InIr4Sc3 [R-3m] / r²SCAN / 5p-projected electron count per In site in the occupied bands 2.4 / centroid of the occupied In 5p PDOS (EF = 0) -3.98 eV
FeMn3 [Pmm2] / r²SCAN / largest spin magnetic moment in an atom-centered sphere 3.70 μB